Simulation summary

Crystal & Method & Remark & hop frequency per pathway along the bottom of the step at 25 °C [s⁻¹] & hop frequency per pathway along the bottom of the step at 100 °C [s⁻¹] & hop frequency per pathway along the bottom of the step at 250 °C [s⁻¹] & hop frequency per pathway along the bottom of the step at 400 °C [s⁻¹] \\
\hline
lone Zn adatom at a step of Ni(100) whose edge runs along a close-packed row & transition-state theory on r2SCAN+rVV10 with RPBE's prefactor & this method missed its lab check on barriers & 1.5e+06 & 2.8e+07 & 7.8e+08 & 5e+09 \\